rock-salt HfN (Fm-3m), (110) surface, 11.3 Å film
functional: PET-MAD-S 1.6 (machine-learned potential)
surface energy: 2.85 J/m2

TiB (Pnma), (001) surface, 4.5 Å film
functional: SevenNet-l3i5 (machine-learned potential)
surface energy: 2.61 J/m2

NiCu4Al5 (Cm, #8), (010) slab, 4.1 Å thick
functional: PBEsol
remark: doubtful: it includes the strain energy of another functional's geometry
surface energy: 1.58 J/m2

cinnabar-type HgSe, (10-10) slab, 9.8 Å thick
functional: LDA
remark: doubtful: it includes the strain energy of another functional's geometry
surface energy: 0.45 J/m2

ZrTiO4 (I-4m2, #119), (100) slab, 3.9 Å thick
functional: PBE
surface energy: 0.55 J/m2

hexagonal MoSi2, (0001) slab, 11.0 Å thick
functional: LDA
remark: doubtful: it includes the strain energy of another functional's geometry
surface energy: 2.35 J/m2

AlN, (11-20) slab, 4.7 Å thick
functional: r2SCAN+D4
surface energy: 2.80 J/m2

ZrRuP (Pnma), (010) surface, 5.8 Å film
functional: r2SCAN
remark: doubtful: it includes the strain energy of another functional's geometry
surface energy: 2.38 J/m2

La2SbBi (R-3m, #166), (11-20) slab, 9.2 Å thick
functional: PBE
remark: doubtful: it includes the strain energy of another functional's geometry
surface energy: 0.88 J/m2

rutile TiO2, (110) slab, 12.9 Å thick
functional: Buckingham (force field)
surface energy: 1.77 J/m2
observed: TiO2 (rutile, P42/mnm): mean surface energy 2.2 J/m² (calorimetry)

TiMoGe2Si2 (C2, #5), (100) slab, 6.3 Å thick
functional: MACE-MPA-0 (machine-learned potential)
surface energy: 1.57 J/m2

NaFeAs (P4/nmm), (100) surface, 7.7 Å film
functional: LDA
remark: doubtful: it includes the strain energy of another functional's geometry
surface energy: 1.27 J/m2

L10 PdNi, (110) slab, 7.5 Å thick
functional: r2SCAN+rVV10
remark: doubtful: it includes the strain energy of another functional's geometry
surface energy: 2.25 J/m2

beta-Co, (110) slab, 8.6 Å thick
functional: MEAM (force field)
surface energy: 2.25 J/m2
observed: Co (Fm-3m): mean surface energy 2.282 J/m² (high temperature, near melting point)

L12 TiPd3 (Pm-3m), (111) surface, 6.7 Å film
functional: MACE-MPA-0 (machine-learned potential)
surface energy: 1.60 J/m2

HfTiO4 (P2_12_12, #18), (010) slab, 7.6 Å thick
functional: vdW-DF-cx
remark: doubtful: it includes the strain energy of another functional's geometry
surface energy: 1.65 J/m2

WMo (Cmmm), (010) surface, 6.7 Å film
functional: PET-OMAD-S (machine-learned potential)
surface energy: 3.30 J/m2

Rb2BrI (P4/mmm, #123), (110) slab, 17.7 Å thick
functional: WC
remark: doubtful: it includes the strain energy of another functional's geometry
surface energy: 0.07 J/m2

LiTlGe (P6_3mc, #186), (10-10) slab, 15.6 Å thick
functional: MACE-MPA-0 (machine-learned potential)
surface energy: 0.32 J/m2

MnAu4 (I4/m, #87), (110) slab, 9.1 Å thick
functional: PET-OMat-S (machine-learned potential)
surface energy: 1.00 J/m2

Al5P4As (R3m, #160), (11-20) slab, 7.8 Å thick
functional: r2SCAN
remark: doubtful: it includes the strain energy of another functional's geometry
surface energy: 0.98 J/m2

TaNbC2 (P-6m2, #187), (11-20) slab, 4.5 Å thick
functional: PET-OMat-S (machine-learned potential)
surface energy: 2.36 J/m2

CoNiRu (Imm2, #44), (010) slab, 5.3 Å thick
functional: PBEsol
surface energy: 3.21 J/m2

Ga2AlAs3 (Cmc2_1, #36), (110) slab, 11.8 Å thick
functional: r2SCAN
surface energy: 0.69 J/m2